aqueous cleavage of the B-O bond of [B(OH)F2-OSiH3]⁻ (a cluster model of borosilicate glass) by acid hydrolysis with H3O⁺, dissociative mechanism, 3 additional explicit waters, etchant concentration 1 mol/L; DLPNO-CCSD(T)/CBS//B3LYP-D4 plus ωB97M-V/SMD solvation (remark: this method missed its lab check); relative Gibbs energy of the pre-reactive complex (25 °C, separated reactants as zero): 2.4 kJ/mol; Gibbs energy of the first transition state relative to the separated reactants (B-O breaks, 25 °C): 50.4 kJ/mol; Gibbs energy of the reaction intermediate referenced to the infinitely separated reactants (after bond scission, with no group in its place, 25 °C): 44.1 kJ/mol; Gibbs free energy change from the separated reactants to the product complex at 25 °C: 13.0 kJ/mol
substitutional defect Co_Mo in an unsupported 2H-MoSe2 sheet one monolayer thick; dielectric-dependent range-separated hybrid r2SCAN; favoured charge state q for EF in the middle of the gap: 0.00 e; upper limit of the stable charge-state range: 1 e; most negative thermodynamically stable charge: -2 e
Cu(111) (clean surface), C atom (in C2H6N; bonded to 3 H and N; one of 2 alike) of the adsorbed product of the step SiMe3(NMe2) → SiMe3* + NMe2*, surface coverage 1.14 nm⁻²; RPBE ΔSCF on r2SCAN+rVV10 geometries (remark: not checked against measurements; the product may have lower forms); C 1s core-level shift vs. C bound to 3 H and N in gas-phase DMATMS after adding the work function of the adsorbate-free surface: -1.54 eV
the reaction cyclo[C(CH(CH3)2)CH2CH2CH(CH3)CH2CH2]* → cyclo[C(CH(CH3)2)CH2CH2CH(CH3)CH2CH]* + H* on Ru(10-11); optB88-vdW//rev-vdW-DF2 (remark: not checked against measurements); energy of reaction with all species adsorbed separately: -0.67 eV
reaction Ti(N(CH3)2)2* → Ti(N(CH3)2)* + N(CH3)2* on Al-terminated Al3Ti(110); r2SCAN+rVV10//rev-vdW-DF2 (remark: the same calculation in rev-vdW-DF2 missed its lab check; may include the slab's own magnetism); forward activation barrier from the adsorbed reactant: 1.13 eV
B at the coincidence interface of Ir(111) with N-terminated TiN(111), one solute atom per 1.02 nm², matched at 16:13 surface cells, rotated by 13.9°, TiN strained by 0.8% and 0.8%; GGA-PBEsol (remark: not checked against measurements; an idealized interface, with no sites tried inside the TiN); solute trapping energy at the most stable trap site relative to an interstitial site in bulk Ir, negative if trapped: -1.53 eV
β-Si3N4(0001) surface with OH and NH densities of 6.0 and 6.0 nm⁻², respectively, reaction C3H9Si* + H2O → C3H10OSi + H* at a full inhibitor layer of (dimethylamino)trimethylsilane (bound by SiMe3(NMe2) + H* → SiC3H9* + C2H7N; 2.0 per nm²), 1.50 nm² surface unit cell, gas-phase pressure of 10 Pa; transition-state theory on optB88-vdW//r2SCAN+rVV10 (remark: r2SCAN+rVV10 missed its lab check on layers' densities and losses; the slab has a lower form); Arrhenius activation energy Ea with the adsorbed state as initial state, T = 250 °C: 1.44 eV; log10 k_fwd (k_fwd in s⁻¹, adsorbed reactant) at 250 °C: -2.1; log10 of the backward rate constant (s⁻¹) at 250 °C: -1.3; Arrhenius activation energy for product desorption into the gas phase at 250 °C: 0.89 eV; log10 k_des (k_des in s⁻¹) for the gaseous product at 250 °C: 8.7; log10 of the probability of reaction per gas-surface collision at 250 °C: -15.3
ligand exchange [AsCl(OH)2] + Cl⁻ + H⁺ ⇌ [AsCl2(OH)] + H2O in water; r2SCAN-D4/SMD//B3LYP-D4 with 12 explicit outer waters (remark: not checked against measurements, and ωB97M-V/SMD's mean absolute error on binding constants is 1.8 log units); logarithmic equilibrium constant log K at 25 °C: -7.1
amorphous InGa3Zn2O8 capped with amorphous Al2O3, O atom (bonded to 1 Ga at 1.89 Å, 1 Zn at 1.93 Å and 1 W at 1.97 Å; bonded to the added W; 1.9 Å into the amorphous InGa3Zn2O8 from the interface) at W on Ga's site with added H (charge +3; spin moment 1 μB; 2.7 Å into the amorphous InGa3Zn2O8 from the interface) in a stack; HSE06 ΔSCF (remark: atoms' shifts narrowly missed their lab check; one small model of the interface; the mean of any spin-split line; includes a wider rearrangement of the stack; a lower structure may be missing); O 1s CLS vs. the same atom with the defect absent: 0.83 eV
gas-phase dissociation SnEtCl2⁻ → SnCl2⁻ + C2H5; ωB97M-V//ωB97X-D3(BJ) (remark: not checked against measurements); D(0 K): 2.34 eV
amorphous Ga2O3, O atom (bonded to 3 Ga; 3.32 Å from the defect) at an O vacancy holding one H (charge +1; as H on metal; the missing O was bonded to 4 Ga; nearest metals Ga at 1.8 Å, Ga at 2.1 Å, Ga at 2.2 Å, Ga at 2.3 Å and Ga at 3.4 Å); r²SCAN (remark: such values missed their lab check; a learned potential made the glass); ¹⁷O NMR quadrupolar coupling parameter C_Q: 5.50 MHz; EFG asymmetry parameter η: 0.34
reaction Ni(tmeda)Cl* → NiCl* + tmeda* on Al/Ni-terminated NiAl(110), tmeda: tetramethylethylenediamine; optB88-vdW//rev-vdW-DF2 (remark: this method puts whole depositions too far uphill); energy of reaction with all species adsorbed separately: 0.24 eV